DFT results

1. InGaZnO4 in the amorphous phase, O atom (bonded to 3 Ga; 3.52 Å from the defect) at an O vacancy holding one H (charge -1; as H on metal; the missing O was bonded to 2 Ga and 1 Zn; nearest metals Zn at 1.6 Å, Ga at 1.8 Å, Ga at 1.9 Å, Zn at 3.2 Å and In at 3.3 Å): LAK on r2SCAN geometries (remark: such values missed their lab check; a learned potential made the glass; it may ionize in a larger cell; metals trap two of the electrons, and in HSE06 such forms are almost never as stable as charge +1) ¹⁷O quadrupolar coupling constant C_Q 5.31 MHz